Simulation summary

crystal, space group, observed, theory, result
Mg3CoO4, Pm-3m, -, r²SCAN+U+rVV10, density ρ 4.36 g/cm3; energy above the lowest-energy combination of other phases -2 meV/atom
iron monoboride, I4_1/amd, FeB (Pnma): density = 6.75 g/cm³, r2SCAN, density ρ 6.78 g/cm3; energy above the lowest-energy combination of other phases 8 meV/atom; E_coh per atom 5.69 eV atom⁻¹; total density of states (TDOS) at EF 0.42 per eV per atom
LiBaAl3N4, P42/m, -, HSE06, calculated Eg 3.46 eV
ReSb5O12(SO4)4, P-1, -, "HSE06, on the structure from r²SCAN+rVV10", ion-clamped dielectric constant from the HSE06 hybrid functional 3.55
UReB4, Pmmm, -, r2SCAN, total magnetic moment per atom 0.00 μB per atom
SrRuSb, P4/nmm, -, r²SCAN+rVV10, formation enthalpy -0.57 eV atom⁻¹
RhTi2Te4, C2/m, -, r2SCAN, formation enthalpy -0.71 eV atom⁻¹
Cs8Fe8SnGe15O48, P1, -, r²SCAN+U, shear modulus 15 GPa; Young's modulus E 39 GPa